{"formula": "CuPt-ordered GaAlAs2", "case": "at 1 GPa", "xc": "DFT-r2SCAN", "relative volume variation [%]": -1.304}
{"formula": "Ta2NiAl3", "sg": "P63/mmc", "case": "at 5 GPa", "xc": "DFT-r2SCAN", "relative volume variation [%]": -2.568}
{"formula": "MgHgS2", "sg": "P-4m2", "case": "at 1 GPa", "xc": "DFT-PBEsol", "relative volume variation [%]": -1.629}
{"formula": "Al2 Co2 Ti1", "sg": "No. 139", "case": "at 2 GPa", "xc": "DFT-PBEsol", "relative volume variation [%]": -1.264}
{"formula": "Al1 N2 Sc1", "sg": "No. 115", "case": "at 4.5 GPa", "xc": "DFT-PBEsol", "relative volume variation [%]": -2.495}
{"formula": "S1 Se3 Sn1 Zr1", "sg": "No. 156", "case": "at 1.5 GPa", "xc": "HSE06+D3", "relative volume variation [%]": -5.801}
{"formula": "Al1 As1 Ga4 N4", "sg": "No. 119", "case": "at 5 GPa", "xc": "DFT-r2SCAN", "relative volume variation [%]": -2.951}
{"formula": "TaAs", "sg": "I41md", "case": "at 4 GPa", "xc": "DFT-PBEsol", "relative volume variation [%]": -2.026}
{"formula": "Ge1 Sn1", "sg": "No. 156", "case": "at 3 GPa", "xc": "DFT-r2SCAN", "relative volume variation [%]": -5.034}
{"formula": "Al1 As1 Ga2 P2", "sg": "No. 119", "case": "at 4 GPa", "xc": "DFT-r2SCAN", "relative volume variation [%]": -4.225}
{"formula": "B2 N1 P1", "sg": "No. 156", "case": "at 4 GPa", "xc": "DFT-HSE06", "relative volume variation [%]": -1.655}
{"formula": "Al2 Fe7", "sg": "No. 164", "case": "at 6 GPa", "xc": "DFT-r2SCAN", "relative volume variation [%]": -3.447}
{"formula": "MoN (molybdenum mononitride)", "sg": "No. 194", "case": "at 6 GPa", "xc": "DFT-r2SCAN", "relative volume variation [%]": -1.557}
{"formula": "SnSi3", "sg": "P-4m2", "case": "at 1 GPa", "xc": "DFT-r2SCAN", "relative volume variation [%]": -1.239}
{"formula": "rhombohedral indium monoselenide", "case": "at 2 GPa", "xc": "r2SCAN+D3(BJ)", "relative volume variation [%]": -5.956}
{"formula": "AlS (aluminum monosulfide)", "sg": "No. 194", "case": "at 1.5 GPa", "xc": "HSE06+D3", "relative volume variation [%]": -5.208}
{"formula": "Cd1 I6 Sr2", "sg": "No. 162", "case": "at 4.5 GPa", "xc": "HSE06+D3", "relative volume variation [%]": -19.59}
{"formula": "As1 Cl1 Se1", "sg": "No. 156", "case": "at 4 GPa", "xc": "HSE06+D3", "relative volume variation [%]": -11.06}
{"formula": "LaCo2B2", "sg": "I4/mmm", "case": "at 12 GPa", "xc": "DFT-r2SCAN", "relative volume variation [%]": -7.114}
{"formula": "Ca1 Cd2 Sb2", "sg": "No. 164", "case": "at 4 GPa", "xc": "DFT-r2SCAN", "relative volume variation [%]": -7.382}
{"formula": "Ga5 In1 P3 Sb3", "sg": "No. 156", "case": "at 2 GPa", "xc": "DFT-r2SCAN", "relative volume variation [%]": -3.034}
{"formula": "Ga3BP4", "sg": "R3m", "case": "at 10 GPa", "xc": "DFT-PBEsol", "relative volume variation [%]": -8.369}
{"formula": "ZrGaAl2", "sg": "I4/mmm", "case": "at 5 GPa", "xc": "DFT-r2SCAN", "relative volume variation [%]": -4.079}
{"formula": "Ge1 Ru4 Si3", "sg": "No. 146", "case": "at 4 GPa", "xc": "DFT-r2SCAN", "relative volume variation [%]": -1.782}